* trigonal MgCdTe2 in P3m1, #156, arsenic atom occupying a tellurium lattice site (AsTe) (site 4 of 6), 1 in every 18 substituted: DFT-LDA calculated gap between filled and empty levels 0.000 eV
* rhombohedral Mg2SSe in R-3m, #166, neutral interstitial magnesium (Mg(i)), cell size N_atoms = 28: HSE06@PBE (remark: doubtful) calculated gap between filled and empty levels 0.489 eV
* trigonal In3GaTe2Se2 in P3m1, #156, antimony atom occupying a tellurium lattice site (SbTe) (site 1 of 2), 1 in every 8 substituted: PBE+D3(BJ) (remark: doubtful: the moment doesn't fit the electron count, so bands are partly filled on this k-mesh) calculated gap between filled and empty levels 0.000 eV
* rhombohedral In3GaAlSb5 in R3m, #160, hafnium atom occupying an indium lattice site (HfIn) (site 2 of 3), 1 in every 12 substituted: DFT-LDA (remark: doubtful: the moment doesn't fit the electron count, so bands are partly filled on this k-mesh) calculated gap between filled and empty levels 0.000 eV